Computed values

* heavily doped Si (Fd-3m) with V substituting for 0.781% of the host atoms (3.9×10²⁰ cm⁻³), non-SOC calculation, ordered array of neutral impurities, host at its undoped r2SCAN lattice constants: r2SCAN meta-GGA (remark: not checked against measurements; its carriers are neither clearly free nor bound) first moment of the majority-spin V d-derived conduction-band level, measured from the VBM 1.41 eV, bottom of the majority-spin vanadium d band within the conduction band above the valence-band edge 1.09 eV, top of the V d level in the majority-spin channel of the conduction band above the valence band maximum 1.77 eV, percent occupancy of the majority-spin V d resonant level in the conduction band 0.0 %, share on V of the majority-spin V d level in the conduction band 39 %
* SnO₂ (P42/mnm) heavily doped with V to 1.1×10²¹ cm⁻³ (4.17% substitution of Sn), non-SOC calculation, ordered array of neutral impurities, host at its undoped r2SCAN lattice constants: TASK on r2SCAN geometries (remark: not checked against measurements) first moment of the majority-spin V d-derived conduction-band level, measured from the VBM 4.57 eV, bottom of the majority-spin vanadium d band within the conduction band above the valence-band edge 4.10 eV, top of the V d level in the majority-spin channel of the conduction band above the valence band maximum 5.03 eV, percent occupancy of the majority-spin V d resonant level in the conduction band 0.0 %, share on V of the majority-spin V d level in the conduction band 57 %
* SiGe (F-43m) with V on 1.56% of the Si sites (3.7×10²⁰ cm⁻³), ordered alloy, periodic array of neutral dopants, at the undoped r2SCAN lattice, no spin-orbit coupling: TASK on r2SCAN geometries (remark: not checked against measurements) first moment of the majority-spin V d-derived conduction-band level, measured from the VBM 1.37 eV, bottom of the majority-spin vanadium d band within the conduction band above the valence-band edge 1.09 eV, top of the V d level in the majority-spin channel of the conduction band above the valence band maximum 1.61 eV, percent occupancy of the majority-spin V d resonant level in the conduction band 0.0 %, share on V of the majority-spin V d level in the conduction band 48 %